Simulation summary

Q: What does RPBE//rev-vdW-DF2 give for the dissociation of adsorbed HCOOH to adsorbed HCO and OH on the Mo(110) surface with C6H6 preadsorbed at a coverage of 1.7 nm⁻² (A = 1.75 nm²) (remark: any barrier to entering the layer is left out)?
A: The energy of the transition state relative to the gas-phase reactant is -0.36 eV.

Q: What does r²SCAN+rVV10//rev-vdW-DF2 give for CH3CH2OH(ads) → CH3CH2O(ads) + H(ads) on Ru(0001) with 1.3 nm⁻² of preadsorbed 2,4-dimethylpentadienyl (1.59 nm² cell, dmpd: 2,4-dimethylpentadienyl) (remark: the same calculation in rev-vdW-DF2 missed its lab check on clean surfaces' barriers; any barrier to entering the layer is left out)?
A: The energy of the transition state relative to the gas-phase reactant is -0.22 eV.

Task: estimate the RPBE//rev-vdW-DF2 result for the dissociation of adsorbed H2O2 into adsorbed OOH and H on PF3-precovered Rh(111) (3.0 PF3 per nm²) (A = 1.01 nm²) (remark: any barrier to entering the layer is left out; only an estimate, as no saddle converged; further bonds break past the saddle).
Answer: energy of the transition state relative to the gas-phase reactant 0.68 eV

Q: What does r²SCAN+rVV10//rev-vdW-DF2 give for Si2H6(a) → SiH3SiH2(a) + H(a) on Ir(211) precovered with 1.6 hexafluoroacetylacetonato ligands/nm² (1.82 nm² cell, hfac: hexafluoroacetylacetonate) (remark: the same calculation in rev-vdW-DF2 missed its lab check on clean surfaces' barriers; any barrier to entering the layer is left out)?
A: The energy of the transition state relative to the gas-phase reactant is -0.45 eV.